compound, space group, system, theory, remark, result, measured
Au3Ag3Al2, P-62m, -, HSE06, doubtful: it includes the strain energy of another functional's geometry, ΔE_f -0.25 eV atom⁻¹, -
BaLuTe2, R-3m, -, PBEsol, -, ΔE_f -1.47 eV atom⁻¹, -
WC-type zirconium monosulfide, -, "(10-10) biaxial strain, ε = -2%", r2SCAN+SOC, -, N(E) within ~0.2 eV of E_F 0.084 states/eV per atom; energy relative to the unstrained structure 13.02 meV atom⁻¹; avg. in-plane stress (+ = tension) -5.970 GPa, -
ordered Zn0.5Cd0.5Se0.25S0.5Te0.25, "Cm, No. 8", -, r2SCAN+D3(BJ)-ATM, -, V/N 25.1 Å³/atom, -
Ta3NbW2Zn2, I4mm, -, HSE06, -, V/N 16.5 Å³/atom, -
PdAg5, "Cmmm, No. 65", -, HSE06, -, N(E) within ~0.2 eV of E_F 0.208 states/eV per atom, -
GaB2As3, "Imm2, No. 44", -, MS-PBEl, -, ΔE_f -0.06 eV atom⁻¹, -
ordered Rb2KAu2Br0.5Cl0.5, "Imm2, No. 44", -, PBEsol+D3, doubtful: the gap is so narrow that the bands may be inverted, effective mass of electrons 0.27 m₀, -
scheelite-type zirconium silicate, -, "(001) biaxial strain, ε = +2.4%", LDA, -, energy relative to the unstrained structure 17.15 meV atom⁻¹; avg. in-plane stress (+ = tension) 11.58 GPa, -
ordered Sc0.25In0.5Al0.25N, "Cmmm, No. 65", pressurized to 4.5 GPa, HSE06, -, V/N 11.0 Å³/atom, -
ordered ZnS0.8Se0.2, "R3m, No. 160", -, Stillinger-Weber (force field), -, bulk elastic modulus 83 GPa, -
Cs2LiAuF6, "I4/mmm, No. 139", +4.5% [110]/[001] shear strain, MACE-MPA-0 (machine-learned potential), -, energy relative to the unstrained structure 1.387 meV atom⁻¹; τ 0.514 GPa, -
Al4NAs3, "Amm2, No. 38", "(010) plane strained biaxially by +3%, remaining dimensions unchanged", HSE06, without LO-TO splitting, highest Γ-point phonon frequency 545 1/cm, -
barium titanium sulfide, "C2/m, No. 12", -, r²SCAN, -, ΔE_f -1.97 eV atom⁻¹, -
CaZn2As2, "P-3m1, No. 164", "(0001) biaxial strain, ε = -3%", PBE0, -, theoretical bandgap energy 2.03 eV, -
ordered Mg0.6Zn0.4Se, "R-3m, No. 166", -, r²SCAN, -, V/N 19.8 Å³/atom, -
aluminum nitride, "P4_2/mnm, No. 136", "uniaxial [110] strain of +3%, laterally clamped", PBEsol, -, theoretical bandgap energy 3.52 eV, unstrained AlN (P63mc): band gap = 6.1 eV (direct)
NiSc2O, "R3m, No. 160", -, HSE06, -, lowest optical-branch frequency at the BZ center (negative for an imaginary mode) 145.6 1/cm, -
strontium nitride fluoride, "R-3m, No. 166", -, PBEsol, -, shear modulus (VRH average) 36.26 GPa; Young's modulus (Voigt–Reuss–Hill average) 90.66 GPa; elastic constant C11 128.5 GPa; elastic constant C12 36.20 GPa; elastic constant C13 33.60 GPa, -
AlB2-type hafnium diboride, "P6/mmm, No. 191", -1% axial strain in the [1-100] direction, SOGGA, -, theoretical bandgap energy 0.00 eV, "unstrained HfB2 (P6/mmm): band gap = 0 eV (a metal, no gap)"
BaRhIrAl2, I-4m2, -, r2SCAN+rVV10+SOC, -, N(E) within ~0.2 eV of E_F 0.266 states/eV per atom, -
YIn5Bi2O14, "C2/m, No. 12", -, PBEsol, doubtful: the cell and its end members may not have kept one structure, mixing enthalpy with respect to Cmcm Y3BiO7 and Cmcm In3BiO7 -13.14 meV atom⁻¹, -
lead(IV) sulfide, "Pnnm, No. 58", -, HSE06, -, theoretical minimum direct energy gap 1.636 eV, -
Sn2Sc2Te5, "P-3m1, No. 164", -, LDA, -, theoretical minimum direct energy gap 0.533 eV, -